Crystal, System, Theory, Remark, "Energy of the transition state less that on the clean surface, both relative to the gas [eV]"
the reaction RuO3* → RuO2* + O* on Ru(0001) precovered with 3.9 C per nm², 1.02 nm² cell, r2SCAN+rVV10//rev-vdW-DF2, the same calculation in rev-vdW-DF2 missed its lab check on clean surfaces' barriers; the search may have missed a lower arrangement of the layer, 1.03
reaction Ir(EtCp)(cod)* → Ir(cyclo[C(CHCH3)CHCHCHCH])(cod)* + H* on Ir(111) precovered with 1.2 (EtCp) per nm², "1.61 nm² cell, cod: 1,5-cyclooctadiene", RPBE//rev-vdW-DF2, "the barrier may be too high, as the path starts above the reactants' lowest state; it binds differently on the clean surface", 0.61
the reaction Mo(N(CH3)2)4* → Mo(N(CH3)2)3* + N(CH3)2* on Mo(110) precovered with 11.4 O per nm², 1.75 nm² cell, rev-vdW-DF2, "this method missed its lab check on clean surfaces' barriers; the layer has a lower arrangement that the search missed; the saddle has no imaginary mode on a rigid slab; the layer rearranges into a higher form than its reference, and a lower one may exist; getting through the layer probably has a higher barrier; it binds differently on the clean surface", 2.03
the reaction Rh(C2H4)2(Cp)* → Rh(C2H4)(Cp)* + C2H4* on Rh(111) precovered with 5.7 NH per nm², 1.57 nm² cell, rev-vdW-DF2, this method missed its lab check on clean surfaces' barriers; it binds differently on the clean surface, 0.60